CrPt (C2/m)
functional: r²SCAN
bulk elastic modulus: 175 GPa